Calculated properties

| Crystal | Space group | System | Method | Defect formation enthalpy ΔH_f [eV] |
|---|---|---|---|---|
| TiC | R-3m | neutral C vacancy defect, under +3% of biaxial strain in the (111) plane, 32-atom cell, C-rich | r2SCAN | 1.0 |